## amorphous InGaZnO4 of low density (5.53 g/cm³), 12 O atoms (those within 4 Å of the defect) at an O vacancy holding one H (charge -1; as H on metal; the missing O was bonded to 2 In, 1 Ga and 1 Zn; nearest metals Zn at 1.9 Å, Ga at 2.0 Å, In at 2.6 Å, In at 2.8 Å and Ga at 3.2 Å)
DFT-r2SCAN results
remark: not checked against measurements; a learned potential made the glass; metals trap two of the electrons, and in HSE06 such forms are almost never as stable as charge +1; without the cell's charged background, about 0.2 eV higher per unit of positive charge
mean O 1s binding energy shift in the initial-state approximation, relative to the same atoms without the defect: 0.02 eV